With r²SCAN+rVV10, we obtain for a surface O atom (bonded to H and Hf, and to Al of the adsorbate; accepting an H bond from O; level with the adsorbate-free surface's top heavy atom) beside intact adsorbed AlMe2(OiPr) on hydroxylated monoclinic HfO2(-111) surface (2.3 terminal OH/nm², 2.3 bridging OH/nm²) (adsorbate coverage of 0.76 per nm²) a d(O–H) of 0.96 Å, a d(O–Hf) of 2.15 Å, a d(O–Al_ads) of 1.88 Å and a hydrogen-bond distance to the H of the donor O–H group of 2.02 Å. Calculations on a suspended 1.32 nm diameter [100]-oriented nanowire of cubic Ta [Im-3m] (25 atoms per unit cell) with r²SCAN (remark: magnetic here, unlike the bulk, perhaps spuriously; functionals differ widely on its moments) yield a maximum atomic magnetic moment of 0.13 μB, a lowest site magnetic moment (largest moment taken as positive) of 0.01 μB and a summed site magnetic moments Σm_i per 25-atom cell of 1.08 μB.